Simulation summary

crystal & symmetry & case & method & remark & result \\
\hline
Ge(111) with a full top-site H termination (one H per top Ge atom) after adsorbing 3.2 H per nm² & - & reaction H(g) → H(surface), 1.25 nm² cell & RPBE//r²SCAN+rVV10 & r2SCAN+rVV10 missed its lab check on metals; a rebuilt layer, which a real surface needn't reach & mean reaction energy (from zero up to this coverage) -1.95 eV \\
low-cristobalite SiO$_2$ (101) facet terminated by single silanols at 4.9/nm² & - & C atom (in a molecule with no bond to the surface; bonded to 3 H and C; one of 2 alike) of intact adsorbed Et2S, coverage 0.61 per nm² & PBEsol ΔSCF on r²SCAN+rVV10 geometries & not checked against measurements & core-level C 1s binding-energy shift (relative to C bonded to 3 H and C in gaseous Et2S) -0.48 eV \\
4H-carborundum & P6$_3$mc, #186 & ($\mathrm{Si_{C}}$–$\mathrm{Mg_{Si}}$) defect complex, 4H polytype, charge -1, spin 1/2, on the quasi-cubic site of C and the quasi-cubic site of Si, about C3v symmetry, nucleus: C with 4 Si at 1.92 to 1.95 Å and 1 Mg at 2.41 Å, 4.82 Å from the atom with the most spin & r²SCAN on HSE06 geometries & - & net spin on the atom (in its Voronoi cell) 0.005 electrons \\
hydroxylated m-HfO$_2$(-111) surface (OH coverage: 2.3 nm⁻² terminal, 2.3 nm⁻² bridging) & - & band of the bend of OH bonded to two Hf (the lower in wavenumber of 2 such; 2 modes per cell) at the reacting site before the step O-H* + MoOCl4 → O-MoOCl3* + HCl, 1.3 nm² cell & r²SCAN+rVV10 & such values missed their lab check in r2SCAN+rVV10; other bonds also changed, which the equation doesn't show & harmonic wavenumber (intensity-weighted mean) 936 cm-1; harmonic wavenumber with D in place of H 679 cm-1 \\
reaction Al(iPr-amd)I* → AlI* + iPr-amd* on Al-terminated NiAl(100) & - & iPr-amd: N,N'-diisopropylacetamidinate & harmonic transition-state theory on rev-vdW-DF2 & this method missed its lab check on barriers; DFT didn't follow the whole path & log10 of the forward rate constant in s⁻¹ (200 °C) 3.3; log10 of the forward rate constant in s⁻¹ (300 °C) 5.0; log10 of the forward rate constant in s⁻¹ (400 °C) 6.2; log10 of the backward rate constant in s⁻¹ (300 °C, per site at unit coverages) 0.1 \\
Hf$_{0.5}$Zr$_{0.5}$O$_2$/SiO$_2$ (IL)/Si(001) & - & Zr atom (bonded to 6 O at 2.04 to 2.32 Å; 2.3 Å from the defect's centre; 3.0 Å into the amorphous Hf0.5Zr0.5O2 from the SiO2/Hf0.5Zr0.5O2 interface nearest the channel's lower face) at an O vacancy (charge 0; 2.8 Å into the amorphous Hf0.5Zr0.5O2 from the SiO2/Hf0.5Zr0.5O2 interface nearest the channel's lower face) in a stack & PBEsol ΔSCF on HSE06 geometries & atoms' shifts narrowly missed their lab check; one small model of the interface; without the defect, a final state kept from drawing electrons into an empty level; a final state kept from drawing electrons into an empty level & core-level Zr 3d binding-energy shift (relative to the same atom without the defect) -0.84 eV; initial-state part of the Zr 3d shift (relative to the same atom without the defect) -0.40 eV; final-state (screening) part of the Zr 3d shift (relative to the same atom without the defect) -0.44 eV \\
SiO2 on Si0.75Ge0.25(110) strained to Si & - & O atom (bonded to 2 Si at 1.62 to 1.65 Å with an angle of 146°; 3.3 Å from the defect's centre; 0.7 Å into the amorphous SiO2 from the interface) at a Si dangling bond (backed by two Si and one Ge) with added F (charge 0; 0.3 Å into the Si0.75Ge0.25 from the interface) in a stack & PBEsol ΔSCF on HSE06 geometries & atoms' shifts narrowly missed their lab check; one small model of the interface & core-level O 1s binding-energy shift (relative to the mean line inside the amorphous SiO2 without the defect) -1.01 eV; initial-state part of the O 1s shift (relative to the mean line inside the amorphous SiO2 without the defect) 0.03 eV; final-state (screening) part of the O 1s shift (relative to the mean line inside the amorphous SiO2 without the defect) -1.04 eV \\
orthorhombic Pbca (antipolar) ZrO$_2$ doped with La at a 6.25% cation-site fraction and O-deficient through 1.56% compensating and 3.12% uncompensated O-site vacancies & - & stress-free, one quasi-random Zr30La2O61 cell & DFT (LDA) & not checked against measurements & shortest edge of the pseudocubic cell 5.001 Å; middle edge of the pseudocubic cell 5.057 Å; longest edge of the pseudocubic cell 5.234 Å \\
Cu substituting for Al at the coincidence interface of Al$_3$Sc(111) with N-terminated wurtzite AlN(000-1) & - & most stable site, one solute atom per 1.16 nm², matched at 4:13 surface cells, rotated by 13.9°, AlN strained by 3.2% and 3.2% & DFT-r2SCAN & an idealized interface, with no sites tried inside the AlN & shortest Cu-Al distance from the solute 2.52 Å; shortest Cu-Sc distance from the solute 2.62 Å; Bader charge of the Cu solute -1.68 e; Voronoi volume of the Cu solute 15.8 Å³ \\
near-interfacial O_i defect in an a-HfO$_2$/a-InGaZn$_4$O$_7$ stack & - & 0.1 Å into the amorphous InGaZn4O7 from interface 2, bonded to 2 O at charge +2, bonded to 1 Ga + 1 Hf + 1 Zn at charge -2 & DFT-HSE06 & one site in one model; the glass itself may hold the carrier; not converged with the cell's size; this method missed its lab check; includes rebonding & mass-weighted displacement ΔQ between the charge states (0/-2) 17.6 amu^½ Å \\
θ-Al2O3 & C2/m & Hf on Al's site, on the Al site with 6 O neighbours at a mean 1.93 Å, net spin 0 μB at charge +1 and 1 μB at charge 0 & DFT-HSE06 & such barriers missed their lab check, and real ones can be far lower & classical capture barrier from the configuration-coordinate curves (hole capture at charge 0) 2.40 eV \\
a-InZnO (In:Zn = 1:2) & - & O atom (neighbours Zn at 1.94 Å (which has 4 O), Zn at 2.03 Å (3 O), In at 2.11 Å (5 O), Zn at 2.22 Å (5 O); 3.25 Å from the defect) at an O vacancy (charge 0; the missing O was bonded to 3 In and 2 Zn; nearest metals Zn at 1.6 Å, In at 1.9 Å, In at 2.4 Å, Zn at 2.4 Å and In at 2.7 Å), 1 eV broadening, energy scale calibrated to ZnO's measured peak & r²SCAN with half a core hole & not checked against measurements; a learned potential made the glass; includes a lasting rearrangement of the glass & peak cross-section of the O K-edge absorption (1st of 3 peaks) 1.05 Mb; peak cross-section of the O K-edge absorption (2nd of 3 peaks) 0.77 Mb; peak cross-section of the O K-edge absorption (3rd of 3 peaks) 0.69 Mb \\
zircon-type ZrSiO$_4$ & - & $\mathrm{La_{Zr}}$ defect, charge 0, spin 1/2, about C1 symmetry, nucleus: O with 1 Si at 1.64 Å and 2 Zr at 2.14 to 2.28 Å, 2.72 Å from the atom with the most spin & DFT-HSE06 & the defect's images may have set the spin's place & net p spin on the atom (in its PAW sphere) 0.010 electrons \\
the gas-phase dissociative electron attachment e⁻ + YCl2(NEt2) → YCl2⁻ + NEt2 & - & - & PBE0-D3(BJ)//ωB97X-D3(BJ) & not checked against measurements & thermochemical threshold energy at 0 K 2.31 eV \\
H$_2$O adsorbed on PF$_3$-precovered Ru(0001) with 2.9 PF$_3$ per nm² & - & 1.02 nm² cell & rev-vdW-DF2 & this method missed its lab check on clean surfaces & adsorption energy (negative if bound) -0.74 eV; change in adsorption energy from the clean surface (positive if weaker) -0.13 eV \\
Si(100)-(2×1) slab with one NH$_2$ at the same end of every dimer in a row and one H at the opposite end & - & O atom (in O2Ru; bonded to Ru, and to 2 Si of the surface) of reacted RuO4 (split into ORu (on Si) and 3 × O (on Si)), coverage 0.85 per nm² & r²SCAN on r²SCAN+rVV10 geometries & other products may be lower & Bader charge of O (ground state) -1.59 e; Bader charge of O (with the core hole, counting its charge) -0.97 e; adsorbate's gain of Bader electrons with the core hole (which overstates the charge transfer) 0.51 \\
CH$_2$C(O)CHC(C)O(ads) → CH$_2$C(O)CHCO(ads) + C(ads) on Rh(100) & - & - & optB88-vdW//rev-vdW-DF2 & not checked against measurements & reaction energy (each species adsorbed separately) -0.93 eV \\
lone cobalt adatom on a pseudomorphic Pd monolayer film on Cu(111) & - & - & transition-state theory on RPBE with r²SCAN+rVV10's prefactor & not checked against measurements; the adatom is metastable, as it's lower once it enters or rearranges the surface; the adatom is partly embedded, or the surface buckles under it; the added element's arrangement is assumed & rate per path of hopping in the easiest direction (25 °C) 1.9e+10 s⁻¹; rate per path of hopping in the easiest direction (100 °C) 5e+10 s⁻¹ \\
step Ir(1,3-CHD)* ⟶ Ir(cyclo[CH$_2$CHCHCHCHCH])* + H* on the (211) surface of Ir & - & chd: 1,3-cyclohexadiene & optB88-vdW//rev-vdW-DF2 & the same calculation in rev-vdW-DF2 missed its lab check; the barrier may be far too high, as the path may not begin at the reactant's lowest pose & activation barrier from the adsorbed reactant 0.45 eV \\
interstitial C near the SiO$_2$/4H-SiC interfaces on both polar faces (model 3) & - & 4.8 Å into the amorphous SiO2 from interface 1, the Si face, (0001), of 4H-SiC against SiO2, bonded to 1 O + 1 Si at charge +2, bonded to 1 O + 2 Si at charge -2 & DFT-HSE06 & one site in one model; one charge is only metastable; includes a wider rearrangement of the stack; the defect moves or rebonds away from this site; its depth differs with its charge; this method missed its lab check; includes rebonding & vertical level above valence band of 4H-SiC (charge -1 to 0) 1.32 eV; relaxation energy after the vertical transition (charge -1 to 0) 2.09 eV; mass-weighted displacement ΔQ between the charge states (0/-1) 16.0 amu^½ Å \\
WCl$_6$ on Si-terminated tetragonal WSi$_2$(112) with 7.2 preadsorbed H atoms per nm² & - & 1.24 nm² cell & r²SCAN+rVV10//rev-vdW-DF2 & the same calculation in rev-vdW-DF2 missed its lab check on clean surfaces; the layer rearranges into a higher form than its reference, and a lower one may exist; a ligand has nearly left the adsorbed molecule & adsorption energy (negative if bound) -2.47 eV \\
aqueous cleavage of the Si-O bond of Si(C(CH3)3)(OH)2-OSiH3 (a cluster model of a low-k film or a silane's monolayer) by water & - & 3 further explicit waters, in pure water, associative path & ωB97M-V/C-PCM//B3LYP-D4 & this method missed its lab check; in ωB97M-V/SMD it lies below a neighboring minimum, so is no barrier from that side & Gibbs energy of the first transition state relative to the separated reactants (Si-O forms and 2 H transfers, 25 °C) 121.4 kJ/mol; Gibbs energy of the second transition state relative to the separated reactants (Si-O breaks and H transfer, 25 °C) 123.4 kJ/mol \\
nitrogen on the oxygen site with added hydrogen near the interface of a-SiO$_2$ on a-InGaZnO$_4$ & - & 6.5 Å into the amorphous InGaZnO4 from interface 1 & DFT-HSE06 & one site in one model; the passivant doesn't stay bonded at the defect & net spin moment (charge state +4) 0.00 μB \\
single Co adatom on Ta(110) with Bi in a quarter of its top layer & - & - & RPBE & the same calculation in r2SCAN+rVV10 missed its lab check on metal adatoms; the adatom is metastable, as it's lower once it enters or rearranges the surface; probably depends on the cell's size; functionals disagree on its spin; the added element's arrangement is assumed & adsorption energy from the free atom (negative if bound) -4.002 eV \\